Calculated properties

Q: What does MACE-MPA-0 (machine-learned potential) give for the point defect Se(Sb) in monoclinic BaMg2Sb2 in C2/c, #15 (1-in-16 replacement)?
A: The substitution energy is -1.3 eV.

Q: What does GGA-PBEsol give for N substituting for O in Ca4AsBiO in I4mm (1 in 5)?
A: The substitution energy is 4.5 eV.

Q: What does rev-vdW-DF2 give for the point defect Au(Cu) in triclinic CuC4NH3I in P-1, #2 (1-in-4 replacement)?
A: The substitution energy is 0.8 eV.

Q: What does N12 give for the point defect Ga(Ge) (site 6 of 6) in monoclinic CGe11 in C2, #5 (1-in-22 replacement) (remark: doubtful: it includes the strain energy of another functional's geometry)?
A: The substitution energy is 0.0 eV.

Q: What does MACE-MPA-0 (machine-learned potential) give for the point defect Ge(Co) (site 1 of 2) in orthorhombic Co2Si in Pnma, #62 (1-in-16 replacement)?
A: The substitution energy is 1.0 eV.

Q: What does DFT-LDA give for Sn substituting for Sb in Zr5Al2Sb in Fmmm (1 in 4) (remark: doubtful: it includes the strain energy of another functional's geometry)?
A: The substitution energy is 0.7 eV.

Q: What does HSE give for the point defect Bi(Si) in orthorhombic PtSi2 in Pnnm, #58 (1-in-16 replacement)?
A: The substitution energy is 1.0 eV.

Task: estimate the r²SCAN result for the point defect Te(As) (next to 3 Al and 1 In) in monoclinic Al3As2In5Sb6 in Pm, #6 (1-in-4 replacement) (remark: doubtful).
Answer: substitution energy 0.6 eV